Simulation summary

With r²SCAN, we obtain for ScZrTaN4 (space group P4122) (no spin) an energy of formation of -1.64 eV/atom.

With r2SCAN+rVV10, we obtain for LaBiSnS5 (space group Pnma, orthorhombic) an energy of formation of -1.07 eV/atom.

With r²SCAN, we obtain for BaCaPd2O5 (space group P4/nbm, tetragonal) an energy of formation of -1.68 eV/atom.

Calculations on VRu3Ge2 (space group P4/nmm, tetragonal) with r²SCAN yield an energy of formation of -0.33 eV/atom.

With r2SCAN+rVV10, we obtain for LaBiZnO4 (space group Pc, monoclinic) an energy of formation of -2.23 eV/atom.

With r²SCAN, we obtain for GaSi (space group P-1, triclinic) an energy of formation of 0.02 eV/atom.

Calculations on SrTiNb2N5 (space group P21/c, monoclinic) with r²SCAN yield an energy of formation of -1.38 eV/atom.

Calculations on BaSrTiF6 (space group C2/m, monoclinic) with r2SCAN+U yield an energy of formation of -3.87 eV/atom.